[TASK] Ca₂LaNbO₆ (No. 146), P dopant on an O site (next to 2 Ca, 1 La and 1 Nb), 1 of 18 replaced: total spin moment m_s of the cell = 1 μB, max. atomic spin moment m_s = 0.358 μB